layered hexagonal AlN, point defect N_{i}^{0}, 48-atom host supercell
functional: SCAN
net spin magnetization integrated over the cell: 1 μB
maximum local spin moment: 0.286 μB

In3GaAlP5 (R3m), (11-20) surface, 6.1 Å film
functional: DFT (PBEsol)
E_vac − E_VBM: 5.37 eV

Mn3Co (Pm-3m)
functional: PET-OMat-S (machine-learned potential)
Hill-averaged shear modulus GH: 104.9 GPa
polycrystalline Young's modulus (Hill): 253.1 GPa
Γ-point frequency of the computational cell's topmost phonon branch: 258.4 cm^-1
enthalpy of mixing ΔH_mix with respect to pure Fm-3m manganese and Fm-3m cobalt: -83.63 meV/atom
ν (Hill average): 0.206
longitudinal sound speed in the polycrystalline material: 5.832 km/s

Pd (Fm-3m)
functional: WC
remark: doubtful
D(E) averaged from about 0.4 eV below to about 0.4 eV above EF: 1.683 states/eV per atom